Within HSE06, the point defect Sc_V in InVO4-V (substitution level 1/4) is found to have an a-axis lattice constant of 4.691 Å, a b of 5.803 Å, a unit-cell parameter c of 5.340 Å, an average distance from the impurity site to the 6 nearest atoms of 2.118 Å and a relative change in mean atomic volume of 10.39 %. Within vdW-DF2, the point defect Ti_Zr (site 3 of 3) in HfZr5P6 (space group C2/m) (substitution level 1/15) (remark: doubtful: it includes the strain energy of another functional's geometry) is found to have a substitution energy E_sub of 0.64 eV. Within AM05, Ba6PdN (space group R-3) is found to have a density of states within about 0.4 eV of the Fermi energy of 0.862 states/eV per atom. VNiGe(001) surface (space group Pnma) (3.5 Å thick) was studied in OFR2, where its density of states within about 0.2 eV of the Fermi energy equals 0.968 states/eV per atom. ZnSbTe2Cl (space group C2/m) was studied in HISS, where its computed bandgap energy equals 1.46 eV. Cs2RbKCd4Sb4 (space group C2/m) was studied in LDA (remark: doubtful: it includes the strain energy of another functional's geometry), where its mixing energy relative to CsKCd2Sb2 and CsRbCd2Sb2 in the P-3m1 structure equals 2.137 meV atom⁻¹. The point defect Vac_F[0] (4-fold site) in Rb2KMnF6 (space group I4/m) (30-atom supercell, referenced to the pure elements) was studied in r2SCAN, where its ΔEf equals 4.16 eV. Sc3In2Te6(110) surface (space group C2/m) (11.9 Å thick) was studied in r2SCAN, where its EA equals 4.66 eV.